Simulation summary

[DFT-r2SCAN] Zn5Ag6Sc (space group Cmmm, No. 65): Ag–Zn nearest-neighbor distance = 2.67 Å, Sc–Ag nearest-neighbor distance = 2.84 Å
[r²SCAN+rVV10] C16H21ClNRu (space group P-1, No. 2): N–H nearest-neighbor distance = 1.02 Å, H–C nearest-neighbor distance = 1.08 Å, nearest-neighbour C–C distance = 1.39 Å, N–Ru nearest-neighbor distance = 2.08 Å, H–Cl nearest-neighbor distance = 2.39 Å
[DFT-r2SCAN] Sc6CP2Se3 (space group C2/m, No. 12): Sc–C nearest-neighbor distance = 2.30 Å, Sc–P nearest-neighbor distance = 2.59 Å, Sc–Se nearest-neighbor distance = 2.69 Å
[DFT-r2SCAN] Zn5Rh8B4 (space group Cmmm, No. 65): Rh–B nearest-neighbor distance = 2.12 Å, nearest-neighbour Zn–Zn distance = 2.47 Å, Rh–Zn nearest-neighbor distance = 2.57 Å
[DFT-r2SCAN] PtIrLa2 (space group P2_1/m, No. 11): La–Ir nearest-neighbor distance = 2.95 Å, Ir–Pt nearest-neighbor distance = 2.97 Å
[DFT-r2SCAN] Ag2Mg3Sc3 (space group Pmmm, No. 47): nearest-neighbour Mg–Mg distance = 2.95 Å, Sc–Ag nearest-neighbor distance = 2.96 Å, Sc–Mg nearest-neighbor distance = 2.98 Å
[DFT-r2SCAN] InAgSr (space group Pnma, No. 62): Ag–In nearest-neighbor distance = 2.91 Å, Sr–Ag nearest-neighbor distance = 3.30 Å
[r²SCAN+rVV10] YCeLiS4 (space group Imma, No. 74): Li–S nearest-neighbor distance = 2.55 Å, Ce–S nearest-neighbor distance = 2.70 Å, Y–S nearest-neighbor distance = 2.73 Å
[DFT-r2SCAN] Pd2MgLaGe2 (space group P-3m1, No. 164): Pd–Ge nearest-neighbor distance = 2.55 Å, Mg–Pd nearest-neighbor distance = 2.76 Å, La–Ge nearest-neighbor distance = 3.20 Å
[DFT-r2SCAN] Zr3Hf2Sb3 (space group P6_3/mcm, No. 193): nearest-neighbour Hf–Hf distance = 2.87 Å, Zr–Sb nearest-neighbor distance = 2.89 Å
[DFT-r2SCAN] V4Fe4Ir5 (space group I4/m): V–Ir nearest-neighbor distance = 2.56 Å, V–Fe nearest-neighbor distance = 2.57 Å
[r²SCAN+rVV10] C12H20CuN12Na2O18 (space group P-1, No. 2): O–H nearest-neighbor distance = 0.97 Å, N–H nearest-neighbor distance = 1.04 Å, C–O nearest-neighbor distance = 1.22 Å, C–N nearest-neighbor distance = 1.35 Å, Cu–N nearest-neighbor distance = 1.93 Å, Na–O nearest-neighbor distance = 2.29 Å